Task: estimate the HSE06 result for a C dangling bond (backed by three Si, a C adatom on the hollow site) near the interface of SiO2 on the polar faces of 4H-SiC (model 3) (0.4 Å into a-SiO<sub>2</sub> from interface 1 (a-SiO<sub>2</sub> on Si-face (0001) 4H-SiC)) (remark: one site in one model; shallow levels aren't counted).
Answer: trap charge state in equilibrium with E<sub>F</sub> at E<sub>v</sub> of 4H-SiC 1 e and equilibrium charge state at E<sub>F</sub> = E<sub>C</sub> in 4H-SiC -1 e